First-principles data

SevenNet-l3i5 (machine-learned potential) predicts that InPbTeF (P4/nmm) has a lowest zone-center optical phonon frequency (negative if imaginary) of -27.78 cm^-1.
PBEsol gives AgNCO (R3m) (cell parameters taken from NaNCO) a lowest zone-center optical phonon frequency (negative if imaginary) of 56.12 cm^-1, a mean electronic dielectric constant ε_∞ of 3.616 and a long-wavelength index of refraction (isotropic average) of 1.902.
PET-OMat-S+D3(BJ) (machine-learned potential) gives AsSbSeTe2 (R3m) a lowest zone-center optical phonon frequency (negative if imaginary) of 18.53 cm^-1.
HSE06 predicts that P13C2 (R-3m) has a lowest zone-center optical phonon frequency (negative if imaginary) of -216.6 cm^-1.
PET-OMat-S (machine-learned potential) gives ZrV3C2N2 (P-6m2) a lowest zone-center optical phonon frequency (negative if imaginary) of 126.6 cm^-1.
EAM (force field) gives Ti2WCo6Ni3 (R3m) a lowest zone-center optical phonon frequency (negative if imaginary) of 69.32 cm^-1.
rVV10 gives CO2 (P42/mnm) (at p = 4 GPa) a lowest zone-center optical phonon frequency (negative if imaginary) of 144.2 cm^-1.
PET-OMAD-S (machine-learned potential) predicts that V3WTi2C6 (P-3m1) has a lowest zone-center optical phonon frequency (negative if imaginary) of 75.77 cm^-1.
r²SCAN predicts that Mg3Cd3Se2Te4 (P3m1) has a lowest zone-center optical phonon frequency (negative if imaginary) of 20.54 cm^-1.
PBEsol predicts that Zr5Bi (Cmmm) has a lowest zone-center optical phonon frequency (negative if imaginary) of 63.38 cm^-1.
PBEsol predicts that Si (C2/m) has a lowest zone-center optical phonon frequency (negative if imaginary) of 67.20 cm^-1.
PET-OMat-S (machine-learned potential) predicts that Ti4Ni5Ga (P4/mmm) has a lowest zone-center optical phonon frequency (negative if imaginary) of 58.85 cm^-1.
MACE-MPA-0 (machine-learned potential) gives AgPSe (Pnma) a lowest zone-center optical phonon frequency (negative if imaginary) of 22.64 cm^-1.
MACE-MPA-0 (machine-learned potential) predicts that CaLu2TiP4 (P2/m) has a lowest zone-center optical phonon frequency (negative if imaginary) of 65.92 cm^-1.
PBEsol predicts that MnIr2In4 (R-3m) (remark: not the ground state) has a lowest zone-center optical phonon frequency (negative if imaginary) of 55.68 cm^-1.
PET-MAD-S 1.6 (machine-learned potential) gives ZrSnS2Se2 (Cm) a lowest zone-center optical phonon frequency (negative if imaginary) of 42.27 cm^-1.
PET-OMAD-S (machine-learned potential) gives SrLaCu2Ge12 (I4/mmm) a lowest zone-center optical phonon frequency (negative if imaginary) of -49.47 cm^-1.
MACE-MPA-0+D3(BJ) (machine-learned potential) predicts that Sr2MoO5 (I4mm) has a lowest zone-center optical phonon frequency (negative if imaginary) of -37.61 cm^-1.
PBEsol gives Pd6Mg2B (Fm-3m) a lowest zone-center optical phonon frequency (negative if imaginary) of 61.20 cm^-1.
PET-OMAD-S (machine-learned potential) predicts that NbMoAgAl5 (Pmm2) has a lowest zone-center optical phonon frequency (negative if imaginary) of 102.4 cm^-1.
MACE-MPA-0 (machine-learned potential) gives Ga4Al2AsSb5 (C2) a lowest zone-center optical phonon frequency (negative if imaginary) of 59.38 cm^-1.
PET-MAD-S 1.6 (machine-learned potential) predicts that TaV2C2 (Immm) has a lowest zone-center optical phonon frequency (negative if imaginary) of 114.0 cm^-1.
PBEsol gives AlSb (Cmcm) a lowest zone-center optical phonon frequency (negative if imaginary) of 64.77 cm^-1.
r²SCAN predicts that Mg2ZnHg3O6 (C2/m) has a lowest zone-center optical phonon frequency (negative if imaginary) of 82.40 cm^-1.
PET-OMat-S (machine-learned potential) predicts that FeCo3 (P63/mmc) has a lowest zone-center optical phonon frequency (negative if imaginary) of 115.1 cm^-1.
MACE-MPA-0 (machine-learned potential) gives Ti6CrSb2 (Amm2) (remark: doubtful: it relaxed to a cell whose proportions differ from the given one's by over 8%) a lowest zone-center optical phonon frequency (negative if imaginary) of 96.39 cm^-1.
PET-MAD-S 1.6 (machine-learned potential) gives YGa3 (Pm-3m) a lowest zone-center optical phonon frequency (negative if imaginary) of 58.46 cm^-1.
PET-OMat-S (machine-learned potential) predicts that ScRh2PtB (P4/mmm) has a lowest zone-center optical phonon frequency (negative if imaginary) of 85.24 cm^-1.
MACE-MPA-0 (machine-learned potential) gives Fe6Co2PtNi (P4mm) a lowest zone-center optical phonon frequency (negative if imaginary) of 64.80 cm^-1.
r²SCAN+D3(BJ) predicts that C32H22Br2O2 (P-1) (at p = 2 GPa) has a lowest zone-center optical phonon frequency (negative if imaginary) of 41.19 cm^-1.
r²SCAN predicts that CoCu (P-3m1) has a lowest zone-center optical phonon frequency (negative if imaginary) of 17.31 cm^-1.
HSE06+D3(BJ) predicts that C6H2F4O2 (P21/c) (+3% (010) biaxial strain) has a lowest zone-center optical phonon frequency (negative if imaginary) of 33.97 cm^-1.